Simulation summary

- pristine Cu(111), HfCl4 adsorbed on a full inhibitor layer of benzoic acid (bound by PhCOOH → C7H5O2* + ½ H2; 5.4 per nm²), 1.48 nm² supercell: optB88-vdW//r2SCAN+rVV10 (remark: not checked against measurements) ΔE_ads for the molecularly adsorbed state (negative = stable) -0.50 eV